## interstitial Sn in amorphous LaAlO3, q = +1, average of the lowest-energy sites of the cells
r2SCAN meta-GGA results
remark: this method missed its lab check; a learned potential made the glass
d_min(Sn–X), X = any neighbouring atom: 2.13 Å